With TASK, we obtain for a polar-face SiO2/4H-SiC structure with one Si atom near the interface replaced by C (0.8 Å into the 4H-SiC from interface 1, the Si face, (0001), of 4H-SiC against SiO2, at a site bonded to 3 C + 1 O) (remark: one site in one model; a metastable level in HSE06; not converged with the cell's size; the same calculation in HSE06 missed its lab check) a trap energy ET − EV for the -1/-2 transition, with EV of 4H-SiC of 2.70 eV.